First-principles data

[MACE-MPA-0 (machine-learned potential)] RuPtGaAl (F-43m): bulk modulus B_0 = 224 GPa
[Stillinger-Weber (force field)] Cd4STe4Zn (Cm): bulk modulus B_0 = 48 GPa
[HISS] SbY2 (P4/nmm): bulk modulus B_0 = 66 GPa
[rev-vdW-DF2] BN2Na2Rb (I4/mmm): bulk modulus B_0 = 45 GPa
[PET-OMAD-S (machine-learned potential)] MgBeSi2P4 (I-4): bulk modulus B_0 = 84 GPa
[GGA-PBEsol] I3PZn3 (Pm): bulk modulus B_0 = 29 GPa
[vdW-DF-cx] MoSeTe (R3m): bulk modulus B_0 = 48 GPa
[MACE-MPA-0 (machine-learned potential)] Lu2O7Si2 (Fd-3m): bulk modulus B_0 = 224 GPa